Computed values

* hexafluoroacetylacetone (enol) adsorbed on α-cristobalite SiO2(101) with 4.9 single silanols per nm², coverage 0.61 × 10¹⁴ cm⁻², molecular state: rev-vdW-DF2//r²SCAN+rVV10 (remark: the same calculation in r2SCAN+rVV10 missed its lab check) E_ads (negative for stable adsorption) -0.58 eV